{"formula": "aqueous species La(NH₃)(H₂O)₇³⁺", "case": "square antiprismatic, singlet", "xc": "ωB97M-V/SMD//B3LYP-D4 with no outer waters", "intrinsic atomic orbital (IAO) charge of the La atom [e]": 1.80, "intrinsic atomic orbital charge on the ammonia ligand [e]": 0.17, "average net charge per water ligand from IAO population analysis [e]": 0.15, "IAO charge on the most positive H [e]": 0.431}
{"formula": "[La(H₃SiO₄)(H₂O)₇]2+ (solvent: water)", "case": "square antiprismatic, singlet, ligand bound by 1 O, protonated at O ×3; ligand, in any protonation state: silicate", "xc": "ωB97M-V/SMD//B3LYP-D4 with no outer waters", "intrinsic atomic orbital (IAO) charge of the La atom [e]": 1.73, "IAO-derived net charge of bound H₃SiO₄ [e]": -0.59, "average net charge per water ligand from IAO population analysis [e]": 0.12, "IAO charge on the most positive H [e]": 0.427}